Calculated properties

Formula & System & Theory & Remark & C$_Q$(⁶⁹Ga) [MHz] \\
\hline
GaN & Sc$_\text{Ga}$–Mn$_\text{Ga}$ complex, charge +1, spin 3/2, about Cs symmetry, nucleus: Ga with 4 N at 1.93 to 1.98 Å, 3.25 Å from the atom with the most spin, mean of 2 alike & r2SCAN on HSE06 geometries & the sign means little, as η is near 1 & 8.50 \\